Computed values

MACE-MPA-0 (machine-learned potential) run on NiIrSi2 (Pmn21), (100) surface plane, 6.9 Å film finished: surface energy = 1.89 J/m2
GGA-PBE run on Sb2Se2Te, neutral Sb vacancy (next to 3 Se and 3 Te) in a sheet, 35-atom cell (remark: doubtful) finished: work function = 4.98 eV
GGA-PBEsol run on PbSnO3 (Cmcm), (110) surface, 12.4 Å film finished: electron affinity = 3.91 eV
GGA-PBE run on TaTi3N4 (P-3m1), neutral Ta on the Ti site (site 1 of 2), 32-atom cell, from the pure elements finished: defect formation energy = 0.74 eV
LDA run on Ir2Pd2GeSi (P3m1), (11-20) surface plane, 8.2 Å film finished: density of states within about 0.2 eV of the Fermi level = 0.663 states/eV per atom
GGA-PBEsol run on MoMn2Si (Fm-3m), neutral Si vacancy, 32-atom cell finished: mean outward shift of the defect site's first shell of neighbours = -0.028 Å, largest shift of a host atom = 0.030 Å
PBE+D3(BJ) run on Pt3Se4Te2 (P3m1), 2D slab, 2 layers finished: cleavage energy = 0.84 J/m2
PBE+rVV10L run on tetragonal HfO2, (100) surface plane, 9.0 Å film finished: ionization energy = 5.09 eV
PET-OMat-S (machine-learned potential) run on Ba2HfZrO6 (Fm-3m), neutral Hf vacancy, 40-atom cell, from the pure elements finished: defect formation energy = 16.09 eV
GGA-PBE run on AuCuSn8 (C222) finished: lowest optical phonon at the zone centre (negative if imaginary) = 29.62 cm⁻¹
HSE06@PBE run on hexagonal Rb3Sb (P63/mmc), (0001) surface, 22.3 Å film finished: ionization energy = 2.47 eV; vs observed: Rb3Sb (P63/mmc): ionisation energy 2.2 eV (film, effective photoemission threshold of photocathode)
EAM (force field) run on CoNiAl2 (P21) finished: bulk modulus = 176 GPa